Crystal & Symmetry & Case & Theory & Remark & Result \\
\hline
IGZO (InGaZnO4) & No. 10 & silicon atom occupying a gallium lattice site paired with a missing indium atom, C1-symmetry configuration with q = -2, row-wise Ga–Zn order & HSE06 at r²SCAN's lattice & - & mean separation of the defect's silicon atom from 4 neighbouring oxygen atoms 1.653 Å \\
tantalum (Ta) & No. 229 & constant hydrostatic P = 8 GPa, tension ∥ [111], other σij relaxed, σ and ε referenced to the state under P alone & r2SCAN & past the first instability in r2SCAN & smallest Christoffel matrix eigenvalue ρv² over all directions at 22.5% tensile strain 16.2 GPa; smallest Christoffel matrix eigenvalue ρv² over all directions at 25% tensile strain 10.2 GPa; smallest Christoffel matrix eigenvalue ρv² over all directions at 27.5% tensile strain 2.4 GPa; smallest Christoffel matrix eigenvalue ρv² over all directions at 32.5% tensile strain -12.9 GPa \\
gas-phase reaction CH3CCCCH → CH2CCCCH + H & - & - & a collision-limit estimate on CCSD(T)//PBE0-D3(BJ) with Lindemann falloff & not checked against measurements & common logarithm of an upper bound to k in s⁻¹ at 300 °C, N2 bath gas at 100 Pa -16.8 \\
an O vacancy holding one H in amorphous In-Ga-Zn oxide (In:Ga:Zn = 1:2:1) & - & Fermi level at the conduction band minimum, against ½O2 and ½H2 & HISS & a learned potential made the glass; not checked against measurements & standard deviation of the defect formation energy across sites (q = +1) 0.35 eV \\
α-cristobalite SiO2(101) surface with 4.9 single silanol groups per nm² & - & F atom (in F3Ge; bonded to Ge; one of 3 alike) of reacted GeF4 (split into F3GeHO (with OH from the slab, with no bond to the surface) and F (on Si)), adsorbate coverage of 0.61 per nm² & PBEsol ΔSCF on r²SCAN+rVV10 geometries & not checked against measurements; other products may be lower & F 1s core-level shift (CLS) from the line of F bound to Ge in gas-phase GeF4 -1.65 eV \\
rutile polymorph of TiO2 & - & pseudomorphic (101) film on IrO2, P21/c phase, ideal rutile frame & PBEsol & the same calculation in r2SCAN+rVV10 missed its lab check; r2SCAN+rVV10 missed a lab check of how strain shifts anatase's soft mode; undoped rutile TiO2 comes out much too soft & ω_soft (E ∥ a) 80 cm^-1; wavenumber of the soft transverse optical phonon polarised along b 125 cm^-1; soft-mode frequency along the c axis 80 cm^-1; soft-mode fraction of the ionic dielectric tensor component ε_ion,aa 0.58; fraction of the b-axis ionic permittivity due to the soft mode 0.95; relative contribution of the soft mode to the lattice dielectric constant along c 0.66 \\
otherwise hydrogen-passivated GaN(0001) with an in-plane strain of −1.5% & - & reaction NH2* + H* → NH3(g) (recombinative desorption) at two neighbouring top atoms (Ga-NH2 and Ga-H), 0.75 ML H coverage, 1.02 nm² surface cell & rev-vdW-DF2//r²SCAN+rVV10 & not checked against measurements; the surface rearranged as it relaxed & E_rxn to fully separated products 2.71 eV; energy of reaction to the adsorbed products (desorption not included) 1.06 eV; desorption energy of the gaseous product 1.65 eV \\
aqueous oxidation of the Si-C bond of SiF3-CH3 (a cluster model of a low-k organosilicate) by H2O2 with F⁻ & - & 3 additional explicit water molecules, 1 M preassociated etchant, stepwise oxidation & ωB97M-V/SMD//B3LYP-D4 & this method missed its lab check; probably too high, as this functional overestimates saddles with a long O-O bond & gas-phase electronic contribution to the activation free energy at 25 °C 149.8 kJ mol⁻¹; continuum solvation term of the activation Gibbs energy ΔG‡ at 25 °C -8.5 kJ mol⁻¹; ΔZPE term of the free-energy barrier ΔG‡ at 25 °C -4.8 kJ mol⁻¹; thermal enthalpy contribution to the Gibbs free energy of activation at 25 °C -4.3 kJ mol⁻¹; entropic contribution (−TΔS‡) to the Gibbs free energy of activation at 25 °C 10.0 kJ mol⁻¹ \\
amorphous In-Ga mixed oxide with a molar In-to-Ga ratio of 2:1 & - & In atom (bonded to 6 O at 2.08 to 2.50 Å), melt-quench model no. 2, without defects & r²SCAN with semicore states & such values missed their lab check, which had only other elements; a learned potential made the glass & ¹¹⁵In NQCC (C_Q) 258 MHz \\
a free-standing (100) film of 6 cation layers cut from polar orthorhombic (Pca21) Hf0.5Zr0.5O2 & - & polar axis c, Hf and Zr in alternate planes, with 1 HCl taken up on each face per 26 Å² cell & r²SCAN+rVV10 & not checked against measurements & normalised mid-film polar displacement δ/δ_bulk along the bulk displacement direction 92 %; magnitude of the in-plane cation–anion polar displacement at the film center 0.267 Å; mid-film polar displacement δz (cations relative to anions, z toward the positive face) 0.006 Å \\
amorphous Si2N2O & - & reaction Si-N + H2O → Si-OH + H-N of one molecule with one Si-N bond, at one 1.79 Å bond picked for a low transition state, with the attacked Si bonded to 4 N, and the leaving N to 3 Si at angles of 93° and 156° to the bond & PBE0-D3(BJ) on r²SCAN+rVV10 geometries & a learned potential made the glass & calculated gamma-point energy gap of the simulation cell before exposure to the molecule 5.38 eV; calculated cell bandgap at the Γ point with the molecule adjacent, prior to reaction 5.46 eV; calculated Γ-point band gap of the cell at the transition state 5.46 eV; calculated Eg(Γ) of the product cell 5.47 eV \\
reaction of adsorbed H2O with adsorbed O to give 2 adsorbed OH on Co(0001) & - & - & r²SCAN+rVV10//rev-vdW-DF2 & not checked against measurements & reaction energy at infinite separation of the adsorbed species -0.84 eV \\
bcc Mo(110) / 1 atomic plane of hcp Ti(0001) / bcc Mo(110) junction & - & from bottom to top, 15:14:15 cell coincidence, strain no more than 0.9%, close-packed rows aligned & r2SCAN & an idealized interface; a layer is distorted or partly rebuilt & interlayer distance between Ti and the upper Mo 2.24 Å; minimum Ti–Mo distance between the Ti and the top Mo 2.66 Å \\
wurtzite aluminum nitride & No. 186 & chromium atom occupying an aluminum lattice site, most stable geometry for each charge state & HSE06 & not checked against measurements & CTL (+1/0) referenced to the valence band edge, cell volume changed hydrostatically by -1.5% 2.529 eV; CTL (+1/0) referenced to the valence band edge, cell volume changed hydrostatically by +1.5% 2.445 eV; (+1/0) charge transition level above the VBM at -2% biaxial strain in the (001) plane 2.810 eV; (+1/0) charge transition level above the VBM at +2% biaxial strain in the (001) plane 2.148 eV; ε(+1/0) − E_VBM for the lowest-energy orientation under [100] uniaxial stress at -1% strain 2.526 eV; ε(+1/0) − E_VBM for the lowest-energy orientation under [100] uniaxial stress at +1% strain 2.397 eV \\
surface-fluorinated bixbyite In2O3(111) (F coverage: 3.4 atoms/nm²) & - & reaction In(NH3)* + 3 F* → In vacancy + InF3(NH3)(g) at a top In atom (originally bonded to 3 O and 3 F), A = 1.78 nm² per surface cell & HSE06-D3(BJ)//r²SCAN+rVV10 & not checked against measurements; a state may be metastable & etch product desorption energy 5.47 eV \\
β-Ga2O3 & C2/m & interstitial He, in the lowest form on its migration path & PBEsol & not checked against measurements & lowest eigenvalue of the elastic dipole tensor in charge state 0 (positive for lattice expansion) 2.2 eV; intermediate principal elastic dipole component, charge 0 (sign convention: positive = expansive) 5.7 eV; largest principal value of the elastic dipole tensor in charge state 0 (positive for lattice expansion) 7.2 eV \\
Pca21-phase ZrO2 with Nb on 12.5% and vacancies on 3.12% of the cation sites, the vacancies compensating the dopant charge & - & unstressed, a single quasi-random Zr27Nb4O64 supercell, uniform P reversal in which polar and spacer layers trade places & r²SCAN+rVV10 & - & mean anion displacement relative to the cations 0.595 Å; path-averaged effective charge of an anion -1.97 e \\
CHCHCHC_ads → CHCHCH_ads + C_ads step on Si-terminated TiSi2(111) with the C54 structure & - & - & rev-vdW-DF2 & not checked against measurements; the surface itself rearranges & reaction energy at infinite separation of the adsorbed species -0.16 eV \\
bare (0001) face of ruthenium & - & reaction HfCp(NMe2)3 → Hf(C5H5)(NMe2)2* + NMe2* (HfCp(NMe2)3 = (cyclopentadienyl)tris(dimethylamido)hafnium) at a full inhibitor layer of trimethylamine (bound by NMe3 → C3H8N* + ½ H2; 3.2 per nm²), less one molecule per cell,, A = 1.57 nm², P = 10 Pa & transition-state theory on rev-vdW-DF2//r²SCAN+rVV10 & not checked against measurements; an unconfirmed saddle; the inhibitors move aside, over an unknown barrier; the product can fall back, so it assumes a further step that takes 1 s; with estimated vibrations & base-10 logarithm of the per-site net rate in s⁻¹ at 150 °C, assuming no competing reactions -34.7; base-10 logarithm of the per-site net rate in s⁻¹ at 250 °C, assuming no competing reactions -32.0; base-10 logarithm of the per-site net rate in s⁻¹ at 350 °C, assuming no competing reactions -30.1 \\
reaction SiBr2N(CH3)2* → SiBrN(CH3)2* + Br* on Si-terminated ZrSi2(021) (axes c < a < b) & - & - & rev-vdW-DF2 & not checked against measurements & reaction energy at infinite separation of the adsorbed species -0.81 eV \\
wurtzite zinc oxide & No. 186 & missing zinc atom, charge -1, spin 1/2, about Cs symmetry, nucleus: Zn with 4 O at 1.96 to 1.98 Å, 3.56 Å from the atom with the most spin & DD-PBE0 on HSE06 geometries & - & ⁶⁷Zn electric quadrupole coupling e²qQ/h -2.23 MHz; Voronoi spin population of the atom -0.001 electrons \\
gas-phase reaction ZnMe(NMe2) → ZnMe + NMe2 & - & - & a collision-limit estimate on ωB97M(2)//PBE0-D3(BJ) & not checked against measurements & log10 k∞ (s⁻¹), upper bound, 200 °C -14.7; log10 k∞ (s⁻¹), upper bound, 300 °C -8.9; log10 k∞ (s⁻¹), upper bound, 400 °C -4.8 \\
CCCHCO* → CHCC* + CO* on Si-terminated CoSi2(111) & - & - & rev-vdW-DF2 & not checked against measurements & reaction energy at infinite separation of the adsorbed species -0.27 eV \\
Mo(110) slab with a p(2×1) array of O adatoms in threefold-coordinated hollows (½ monolayer) & - & F atom (bonded to 3 Mo of the surface) of reacted SF6 (split into F3S (on O) and 3 × F (on Mo)), adsorbate coverage of 0.89 per nm² & PBEsol ΔSCF on r²SCAN+rVV10 geometries & not checked against measurements; other products may be lower & ΔBE(F 1s) vs. F bonded to S in SF6(g) (adsorbate-free surface work function Φ added) -5.03 eV \\
Si–Si bond-breaking reaction of NH4⁺/F⁻ with SiH2(SiH3)-SiH3, a cluster model for silicon, in water & - & associative reaction path, 1 M etchant as a preformed complex, 3 added explicit waters & ωB97M-V/SMD//B3LYP-D4 & this method missed its lab check & ΔGRC relative to isolated reactants (T = 25 °C) 30.0 kJ mol⁻¹; activation free energy from the separated reactants to the first transition state (Si–F bond formation) at 25 °C 62.3 kJ mol⁻¹; ΔG(INT1, adduct) at 25 °C relative to separated reactants 55.1 kJ mol⁻¹; G(INT2) − G(separated reactants) at 25 °C (bond broken, new group on the center) 95.7 kJ mol⁻¹; free energy of TS3 with respect to the isolated reactants at 25 °C for Si–O bond formation with 2 hydrogen transfers 108.1 kJ mol⁻¹; relative Gibbs energy of the post-reaction complex (25 °C, separated reactants as zero) -26.8 kJ mol⁻¹ \\
gaseous MoCl2Br2⁺ & - & doublet, cation of: dibromodichloromolybdenum & ωB97X-D3(BJ) & - & Hirshfeld charge on Mo 0.69 e; q_Hirshfeld per Cl atom 0.04 e; q_Hirshfeld per Br atom 0.11 e; Hirshfeld spin on Mo 0.74; Hirshfeld spin density on each chlorine atom 0.05; Hirshfeld spin density on each bromine atom 0.08 \\
Ru2Al3 & No. 139 & Al randomly substituted for Ru, 6.0 defects per 100 lattice sites, i.e. 15% of the Ru sublattice, static lattice, directionally averaged & r²SCAN + Kubo-Greenwood on PBEsol geometries & not checked against measurements & electrical resistivity in the T → 0 limit 196 μΩ-cm; residual resistivity per unit defect concentration 33 μΩ cm per % of sites \\
bare (110) face of tungsten & - & reaction [C2H5S]* + Hf(NMe2)4 → NMe2* + [C2H5S]Hf(NMe2)3 (Hf(NMe2)4 = tetrakis(dimethylamido)hafnium) at a full inhibitor layer of diethyl sulfide (bound by Et2S → C2H5S* + C2H5*; 2.7 per nm²), slab cell with a surface area of 1.48 nm² & r²SCAN+rVV10 & not checked against measurements; from a constrained structure, not a true saddle; the constraint may raise the top & TS energy relative to separated reactants 1.48 eV; activation barrier from the adsorbed state 2.25 eV \\
niobium (Nb) & No. 229 & fully relaxed (123)[-1-11] shear deformation & PBEsol & the same calculation in r2SCAN missed its lab check & τ_ideal (true shear stress, first peak) 7.09 GPa \\
NiSi(010) (Pnma, b < a and b < c) with 10.6 Br atoms per nm² adsorbed on the clean surface & - & A = 1.13 nm² per surface cell & r²SCAN+rVV10 & a rebuilt layer, which a real surface needn't reach; the starting surface has a lower form & broken backbonds per supercell 13 \\
perovskite-type BaSnO3 & - & (111) layer biaxially strained by 0%, R-3c space group & LDA & not checked against measurements; its symmetry isn't settled & calculated E_gap 1.23 eV \\
surface-fluorinated monoclinic HfO2(-111) (F coverage: 18.3 atoms/nm²) & - & ligand transfer F* + SiCl4 → Cl* + SiFCl3, which hands Cl to a top Hf atom (originally bonded to 5 F and 3 O; already with 2 Cl in place of as many F; already 2.8 Å from its original site), A = 1.31 nm² per surface cell & r²SCAN+rVV10 & not checked against measurements; other bonds change too; the starting surface has a lower form; the surface is metastable, as it has a lower form & ΔE_rxn (separated reactants → separated products) -0.09 eV; product desorption energy 0.88 eV \\